Computed values

We ran r2SCAN+rVV10 on the band of the O-H stretch of OH bonded to Si (one mode per cell) at the reacting site before the step O-SiMe3* + SiH2Cl2 → O-SiH2Cl* + SiMe3Cl (earlier: SiMe3(NMe2) binds at O-H and loses NMe2 as HNMe2) on alpha-cristobalite SiO2 (101) surface carrying 4.9 × 10¹⁴ single silanols/cm² (1.6 nm² cell) (remark: not checked against measurements) and found that its infrared intensity per cell for polarization perpendicular to the surface is 29 km/mol.
When the band of the twist of NH2 bonded to Hf and Si (the highest in wavenumber of 3 such; one mode per cell) at the reacting site after the step N-H* + HfBr4 → N-HfBr3* + HBr on β-Si3N4(0001) with 6.0 NH2/nm² and 6.0 NH/nm² (1.5 nm² cell) is calculated with DFT (PBEsol) (remark: not checked against measurements; the product may have lower forms; rough, from few k-points), the IR band intensity per simulation cell (sum over both field directions parallel to the surface) is 73 km/mol.
When the band of the C-Si stretch of SiH2 bonded to C and Cl (mixed with the Si-C stretch of C bonded to four Si; one mode per cell) at the reacting site after the step SiH2Cl2(g) → SiH2Cl* + Cl* (at the two atoms of one dimer (bare Si and bare C)) on otherwise H-passivated Si(001)-(2×1) surface (2.4 nm² cell) is calculated with rev-vdW-DF2 (remark: not checked against measurements; the product may have lower forms), the infrared intensity per cell for polarization perpendicular to the surface is 45 km/mol.